Computed values

formula  symmetry  method  result  measured
orthorhombic CoNiP (cobalt nickel phosphide)  Pnma, No. 62  DFT-LDA  density 8.04 g cm⁻³; DOS(EF) 0.26 per eV per atom  -
hexagonal Nd-Th-Al compound NdThAl4  P6/mmm, No. 191  r²SCAN  density 5.66 g cm⁻³; formation energy ΔEcp relative to the most competing phases 18 meV/atom; DOS(EF) 0.42 per eV per atom  -
tetragonal NdNiRuGe2 (neodymium nickel ruthenium germanide)  P4/nmm, No. 129  r²SCAN  density 8.65 g cm⁻³; formation energy ΔEcp relative to the most competing phases 21 meV/atom; DOS(EF) 0.58 per eV per atom  -
rhombohedral Hf2 S5 Se1 Ti1  R-3m, No. 166  r²SCAN  density 5.14 g cm⁻³; formation energy ΔEcp relative to the most competing phases 13 meV/atom; energy of cohesion 5.51 eV/atom; DOS(EF) 0.02 per eV per atom  -
Ac2BiI2  R3m  optB86b-vdW  density 7.01 g cm⁻³; DOS(EF) 0.82 per eV per atom  -
Ru2Os2B3  R3m  r²SCAN  density 13.61 g cm⁻³; formation energy ΔEcp relative to the most competing phases 52 meV/atom; energy of cohesion 7.00 eV/atom; DOS(EF) 0.40 per eV per atom  -
rhombohedral strontium hexafluorosilicate  R-3m, No. 166  r²SCAN  density 4.10 g cm⁻³; formation energy ΔEcp relative to the most competing phases -106 meV/atom; energy of cohesion 5.28 eV/atom  -
12R-BaFeO3  -  r2SCAN+U  density 6.12 g cm⁻³; formation energy ΔEcp relative to the most competing phases 8 meV/atom; DOS(EF) 0.12 per eV per atom  BaFeO3 (perovskite type): density = 6.303 g/cm³ (X-ray cell volume)